Computed values

At the WC level, orthorhombic GaIn2Ag3Au3Y3 (#44) (remark: doubtful: it includes the strain energy of another functional's geometry) shows an enthalpy of mixing ΔH_mix from the F-43m end members YAuAgIn and YAuAgGa of -0.327 meV/atom.

At the r2SCAN level, orthorhombic Ga2InAg3Au3Y3 (#44) (remark: doubtful: the cell and its end members may not have kept one structure) shows an enthalpy of mixing ΔH_mix from the F-43m end members YAuAgIn and YAuAgGa of 2.576 meV/atom.